Simulation summary

epsilon-Hf3N2, face: (0 1 5), rich: N
functional: PBEsol
surface formation energy of the most stable termination of the (015) facet at the upper limit of the nitrogen chemical potential: 1.82 J m⁻²
work function Φ of the lowest-energy (015) surface termination at the N-rich limit: 3.36 eV